First-principles data

Within HSE06, plumboselite (Pb3O5Se) (Cmc21) is found to have a calculated Eg of 3.6 eV.
Within r2SCAN, GaZn2Zr3 (Cmmm) is found to have a L* value of 76, a CIELAB a* (+ red, − green) of 1, a color parameter b* of 0.00 and a CIELAB chroma of 1.
Within r2SCAN+rVV10, VSe4At (C2/c) is found to have a volume of 28 Å^3/atom.
Within r2SCAN, Pd3AgS4 (P42/m) is found to have a volume-normalized absorption cross section of a small nanosphere in water (400–700 nm) of 13 μm²/μm³ and a volume-normalized absorption cross section of a small nanosphere in water (700–1350 nm) of 4.8 μm²/μm³.